DFT results

Q: What does HSE06 give for Y6SiTe3Se2 (space group C2/m)?
A: The theoretical fundamental gap including spin–orbit effects is 0.00 eV.

Q: What does r²SCAN give for Y3Co7Ni2 (space group R-3m)?
A: The average Bader charge of Y is 1.55 e, the average Bader charge of Co is -0.52 e and the average Bader charge of Ni is -0.49 e.

Q: What does r²SCAN give for FeCo2B (space group Pnma)?
A: The V<sub>zz</sub> at the Fe nucleus is 1.57 ×10²¹ V/m², the EFG asymmetry parameter η at the Fe site is 0.52, the V<sub>zz</sub> at the Co nucleus is 3.06 ×10²¹ V/m², the EFG asymmetry parameter η at the Co site is 0.56, the magnitude of the Co quadrupole coupling constant is 31.1 MHz and the Co NQR frequency ν<sub>NQR</sub> (highest line) is 6.44 MHz.

Task: estimate the r²SCAN result for Au<sub>5</sub>Cu<sub>6</sub>Ge (space group Immm).
Answer: shortest Cu–Ge bond length 2.51 Å and shortest Cu–Au bond length 2.62 Å

Q: What does r2SCAN+rVV10 give for AuYLa<sub>2</sub>Te<sub>5</sub> (space group Cmc2<sub>1</sub>)?
A: The E_above_hull is 30 meV per atom, the cohesive energy E<sub>c</sub> is 4.75 eV per atom, the mass density is 7.20 g/cc and the ΔE<sub>f</sub> with SOC is -1.504 eV per atom.

Q: What does r²SCAN give for RbPt2S3 (space group R-3m)?
A: The electron effective mass m* is 0.55 mₑ.

Task: estimate the r²SCAN result for AlGaPt<sub>6</sub> (space group P4/mmm).
Answer: unscreened plasma frequency 4.41 eV, root mean square (RMS) electron velocity on the Fermi surface 4.02 ×10⁵ m/s, figure of merit ρ<sub>0λ</sub> 10.7 ×10⁻¹⁶ Ω m², minimum unscreened plasma frequency 4.33 eV, ω<sub>p</sub>,max 4.44 eV and ρλ along the most favorable axis 10.6 ×10⁻¹⁶ Ω m²

Task: estimate the r²SCAN result for Sc2Zr3TaN6 (space group C2/m).
Answer: average Bader volume of Sc 8.6 Å^3, average Bader volume of Zr 11.4 Å^3, average Bader volume of Ta 11.5 Å^3 and average Bader volume of N 12.5 Å^3

Q: What does r²SCAN give for Pt<sub>2</sub>Pd<sub>6</sub>Mo (space group C2/m)?
A: The shear modulus μ is 80.3 GPa, the elastic modulus is 215 GPa, the Poisson's ratio ν is 0.34, the mass density is 13.9 g/cc, the incompressibility K is 218 GPa and the universal anisotropy is 0.62.

Q: What does r²SCAN give for Zn<sub>2</sub>Rh<sub>2</sub>W (space group Cmmm)?
A: The bulk resistivity times mean free path along the axis where the product is largest is 13.7 ×10⁻¹⁶ Ω m².

Q: What does r2SCAN+rVV10 give for K<sub>2</sub>GeSe<sub>3</sub> (space group P-1)?
A: The energy separation between the two highest valence bands is 0.00 eV.

Q: What does r²SCAN give for BiGaPd<sub>5</sub> (space group P4/mmm)?
A: The electron occupation of the 6s subshell per bismuth atom is 1.7, the centroid of the occupied Bi 6s PDOS (E<sub>F</sub> = 0) is -11.70 eV, the electron occupation of the 6p subshell per bismuth atom is 3.2 and the centroid of the occupied Bi 6p PDOS (E<sub>F</sub> = 0) is -3.64 eV.

Q: What does r2SCAN+U give for V<sub>2</sub>AlBa<sub>2</sub>F<sub>11</sub> (space group P3<sub>2</sub>)?
A: The C15 is 2.7 GPa.

Q: What does r2SCAN+U give for monoclinic bismuth chromite?
A: The effective mass of electrons at an angle of 32° to the crystallographic a axis is 0.29 mₑ, the conduction-band effective mass along b is 0.42 mₑ and the conduction-band effective mass at 32° from the normal to the (001) plane is 0.64 mₑ.

Q: What does r²SCAN give for TcUC<sub>2</sub> (space group Pnma)?
A: The shear modulus μ is 135 GPa, the elastic modulus is 346 GPa, the Poisson's ratio ν is 0.28, the mass density is 12.1 g/cc, the incompressibility K is 255 GPa and the universal anisotropy is 0.08.

Task: estimate the r2SCAN+rVV10 result for C<sub>11</sub>H<sub>15</sub>Cl<sub>2</sub>NO<sub>2</sub> (space group P2<sub>1</sub>).
Answer: hole effective mass along the a axis 8.7 mₑ and m<sub>h</sub>* along b 10 mₑ

Q: What does r2SCAN+rVV10 give for ThTe3 (space group P21/m)?
A: The electron occupation of the 6d subshell per thorium atom is 2.6, the electron occupation of the 5f subshell per thorium atom is 0.6, the mean energy of the filled thorium 5f states measured from the valence band edge is -1.08 eV, the electron occupation of the 5s subshell per tellurium atom is 1.8, the mean energy of the filled tellurium 5s states measured from the valence band edge is -10.31 eV and the electron occupation of the 5p subshell per tellurium atom is 4.2.

Q: What does r²SCAN give for NiTa<sub>4</sub>P (space group P4/mcc)?
A: The bulk modulus K is 235 GPa.

Q: What does r²SCAN give for Ga<sub>2</sub>Ag<sub>2</sub>La (space group P4/nmm)?
A: The DOS at E<sub>F</sub> is 0.61 per eV per atom.

Task: estimate the r²SCAN result for YAu7Ga5 (space group Imm2).
Answer: imaginary part of the interband dielectric function at 3 eV 10 and imaginary part of the interband dielectric function at 5 eV 5.6

Q: What does HSE06 give for CoAgF<sub>4</sub> (space group P2<sub>1</sub>/c)?
A: The theoretical minimum direct band gap is 1.92 eV.

Q: What does r²SCAN give for La2CoCu (space group P4/mmm)?
A: The reflection dip wavelength λ<sub>dip</sub> is 630 nm and the dip reflectance is 45 %.

Q: What does r2SCAN shifted to the HSE06 gap give for Hg-1212 (Hg1212)?
A: The ordinary-ray index of refraction at a wavelength of 589 nm is 3.16 and the refractive index along the c axis at 589 nm is 2.27.

Task: estimate the r2SCAN+rVV10 shifted to the HSE06 gap result for C<sub>10</sub>H<sub>7</sub>Br<sub>3</sub>N<sub>2</sub>O (space group P-1).
Answer: n(589 nm) at 19° from the a axis 1.73, refractive index at 589 nm for light polarized at 36° to b 2.10 and refractive index at 589 nm at 48° to the c axis 2.33